amorphous InGaZnO4 (cooled at 270 K/ps), In atom (bonded to 5 O; 2.92 Å from the defect) at an O vacancy (charge +2; the missing O was bonded to 2 In and 1 Ga; nearest metals In at 2.6 Å, In at 2.6 Å, Zn at 2.8 Å, In at 2.9 Å and Ga at 3.1 Å) | r2SCAN meta-GGA (remark: such values missed their lab check, which had only other elements; a learned potential made the glass) | quadrupole coupling constant C_Q of ¹¹⁵In 459 MHz | EFG asymmetry parameter η 0.80